DFT results

Compound, Space group, System, Functional, Electron affinity [eV]
Cu2HgGeS2Te2, Fmm2, "(110) surface, 11.6 Å film", SG4, 4.4